{"formula": "RuFeTe4", "sg": "P2/m", "case": "neutral Fe vacancy, 24-atom cell, from the pure elements", "xc": "r²SCAN", "energy of formation [eV]": 1.2}